Compound & Symmetry & Method & Remark & Result \\
\hline
RhPd2Sn4 & R-3m & r2SCAN meta-GGA & - & plasma energy 6.21 eV; Fermi-surface rms average of v$_F$ 9.61 ×10⁵ m/s; ρ$_{0λ}$ product 12.4 ×10⁻¹⁶ Ω m²; lowest Drude plasma frequency 4.40 eV; ω$_p$,max 6.94 eV; product of resistivity and electron mean free path along the most favourable axis 10.0 ×10⁻¹⁶ Ω m² \\
triclinic Pa$_2$CrNa$_2$Se$_6$ & P$\bar{1}$ & r2SCAN+rVV10 & - & calculated direct gap E$_g$^dir 0.40 eV; calculated energy gap including spin-orbit interaction 0.26 eV \\
monoclinic PdBa$_6$S$_5$ & C2/m & r2SCAN+rVV10 shifted to the HSE06 gap & - & calculated onset energy in excess of the band gap E$_g$ 0.12 eV; direct-transition absorption onset at α = 10 × 10⁴ cm⁻¹ 2.32 eV; direct-transition absorption coefficient α(589 nm) 0.00 per μm; theoretical maximum power conversion efficiency of a 0.5 μm thick solar cell from direct absorption 16.8 % \\
Ag$_{2}$F$_{8}$GeNa & P2/m, No. 10 & r2SCAN+rVV10 & - & principal EFG component V$_{zz}$ at the Ge site 5.21 ×10²¹ V/m²; asymmetry parameter of the electric field gradient at Ge 0.30; magnitude of C$_Q$(Ge) 24.7 MHz; highest Ge NQR frequency 4.08 MHz \\
hexagonal AuEuAs & P6$_3$/mmc & r2SCAN meta-GGA & - & average interband dielectric loss factor ε″ over the 800–2500 nm band 15 \\
trigonal BiCaLiF$_6$ & P$\bar{3}$1c & HSE06 hybrid DFT & - & calculated band gap 6.62 eV \\
orthorhombic In$_5$Au$_3$Yb$_2$ & Cmc2$_1$ & r2SCAN meta-GGA & - & average net Bader charge per Yb atom 1.42 e; average net Bader charge per Au atom -1.32 e; average net Bader charge per In atom 0.22 e \\
HoZn3P3 & P63/mmc & r2SCAN meta-GGA & - & Zn–P nearest-neighbor distance 2.29 Å; Ho–P nearest-neighbor distance 2.82 Å \\
triclinic ScPSe$_3$S & P$\bar{1}$ & r2SCAN+rVV10 & - & elastic stiffness C11 81.9 GPa; elastic stiffness C12 10.0 GPa; elastic stiffness C13 12.7 GPa; elastic stiffness C22 70.0 GPa; elastic stiffness C23 6.1 GPa; elastic stiffness C33 25.4 GPa \\
Y2Ni3Ru & R-3m & r2SCAN meta-GGA & - & first-neighbor distance r(Ni–Ni) 2.52 Å; Ni–Ru nearest-neighbor distance 2.58 Å; Y–Ru nearest-neighbor distance 2.96 Å \\
Cs3LaSm2Te6 & C2/m & r2SCAN+rVV10 & - & enthalpy of formation -1.71 eV/atom \\
CsPb2O4 & R3m & r2SCAN meta-GGA & - & calculated direct gap E$_g$^dir 1.97 eV; calculated energy gap including spin-orbit interaction 1.92 eV \\
trigonal PaFe$_2$Tl$_3$O$_6$ & P$\bar{3}$m1 & r2SCAN+U shifted to the HSE06 gap & - & refractive index in the long-wavelength limit 2.33; ion-clamped dielectric constant 5.42; index of refraction n for 589 nm light 2.63; birefringence in the long-wavelength limit 0.336; optical birefringence at 589 nm 0.719; direct-transition absorption onset at α = 1 × 10⁴ cm⁻¹ 2.52 eV \\
Na3Y2InO6 & C2/m & r2SCAN meta-GGA & - & mean atoms-in-molecules (AIM) basin volume for Na 8.3 Å³; mean atoms-in-molecules (AIM) basin volume for Y 12.3 Å³; mean atoms-in-molecules (AIM) basin volume for In 12.3 Å³; mean atoms-in-molecules (AIM) basin volume for O 16.3 Å³ \\
tetragonal Ga$_2$Zr$_2$Y & P4/mbm & r2SCAN meta-GGA & - & mean atoms-in-molecules (AIM) basin volume for Y 17.5 Å³; mean atoms-in-molecules (AIM) basin volume for Zr 19.8 Å³; mean atoms-in-molecules (AIM) basin volume for Ga 24.9 Å³ \\
Sc3Ru4In & R-3m & r2SCAN meta-GGA & - & absorption cross section per particle volume (C$_{abs}$/V) for a small sphere immersed in water, 400 to 700 nm 16 μm²/μm³; absorption cross section per particle volume (C$_{abs}$/V) for a small sphere immersed in water, 700 to 1350 nm 6.5 μm²/μm³ \\
tetragonal ZnAg$_4$Ba$_5$ & P4/mmm & r2SCAN meta-GGA & - & mean atoms-in-molecules (AIM) basin volume for Ba 30.4 Å³; mean atoms-in-molecules (AIM) basin volume for Ag 37.8 Å³; mean atoms-in-molecules (AIM) basin volume for Zn 36.2 Å³ \\
YPt2Zn4 & P42/mnm & r2SCAN meta-GGA & - & DOS(E$_F$) 0.33 per eV per atom \\
tetragonal AuNiTi$_4$ & P4/mmm & r2SCAN meta-GGA & With all its spins parallel, the crystal lies 1.7 meV per spin above this order in r2SCAN, which is far less than in the model. So its spins don't follow the model, and none of these values can be relied on & average spin moment per Ni atom including induced moments 0.28 μ_B \\
trigonal Ni$_2$GdCeAs$_2$ & P$\bar{3}$m1 & r2SCAN meta-GGA & - & enthalpy of formation -1.14 eV/atom \\
tetragonal Ga$_2$ZnIr$_2$TiLi$_2$ & P$\bar{4}$m2 & r2SCAN meta-GGA & - & Ga 4s PDOS per atom integrated over occupied states 1.3; Ga 4s-band center vs. E$_F$ (occupied states) -7.25 eV; Ga 4p PDOS per atom integrated over occupied states 2.7; Ga 4p-band center vs. E$_F$ (occupied states) -3.34 eV \\
orthorhombic TaTi$_3$ & Cmcm & r2SCAN meta-GGA & - & resistivity × MFP, worst axis 11.9 ×10⁻¹⁶ Ω m² \\
monoclinic InFe$_2$Cl$_8$ & Cm & r2SCAN+U+rVV10 shifted to the HSE06 gap & - & refractive index in the long-wavelength limit 1.92; ion-clamped dielectric constant 3.70; index of refraction n for 589 nm light 1.93; birefringence in the long-wavelength limit 0.212; optical birefringence at 589 nm 0.117; direct-transition absorption onset at α = 1 × 10⁴ cm⁻¹ 1.36 eV \\
rhombohedral SnPt$_3$Sr$_2$ & R$\bar{3}$m & r2SCAN meta-GGA & - & average net Bader charge per Sr atom 1.35 e; average net Bader charge per Pt atom -1.00 e; average net Bader charge per Sn atom 0.28 e \\